DFT results

2H-MoSe2 (P63/mmc) with V on 12.5% of the Mo sites (2.0×10²¹ cm⁻³), bulk layered crystal, periodic array of neutral dopants, at the undoped r2SCAN+rVV10 lattice, no spin-orbit coupling by TASK on r2SCAN+rVV10 geometries (remark: not checked against measurements) => mean energy of the minority-spin V d level in the conduction band (above the valence band edge) 2.19 eV, bottom of the minority-spin V d level in the conduction band (above the valence band edge) 1.75 eV, top of the minority-spin V d level in the conduction band (above the valence band edge) 2.55 eV, occupancy f of the V-d level in the CB (minority spin) 0.0 %, share on V of the minority-spin V d level in the conduction band 39 %